formula & space group & functional & volume per atom [Å3/atom] \\
\hline
CaLi2P2 & I4/mmm & r2SCAN meta-GGA & 17.2 \\
Ba2PtGa & R3m & GGA-PBEsol & 36.5 \\
ZnSiP2S8 & P-42m & optB86b-vdW & 24.9 \\
AuPd5CsI2 & P4/mmm & r2SCAN meta-GGA & 23.6 \\
La2Te3Cl & P21/c & r2SCAN meta-GGA & 30.7 \\
RhNa3Si & P4/mmm & r2SCAN meta-GGA & 26.6 \\
NaPdAg & Imma & r2SCAN meta-GGA & 19.2 \\
RhLiAs & Pnma & r2SCAN meta-GGA & 15.4 \\